First-principles data

With r²SCAN, we obtain for Au4O3 (I41/amd, No. 141) a min. optical phonon freq. at Γ (imag. as negative) of -249.8 1/cm.